{"formula": "Ba₂BiS₄Tl", "sg": "#8", "xc": "r2SCAN+rVV10", "net magnetic moment μ [μB per atom]": 0.00}
{"formula": "titanyl fluoride (TiOF₂)", "sg": "#123", "xc": "optB86b-vdW", "density [g/cm³]": 3.00, "signed distance to the hull of all other phases (positive above) [meV atom⁻¹]": 94, "lab value": "TiOF2 (cubic, Pm-3m): density = 3.09 g/cm³ (X-ray diffraction)"}
{"formula": "Cu₂GaSr", "sg": "#166", "xc": "r2SCAN", "ΔEf [eV/atom]": -0.28}
{"formula": "Ca₃Ga₅Si₅Sr₂", "sg": "#187", "xc": "r2SCAN+rVV10", "computed E_gap [eV]": 0.00}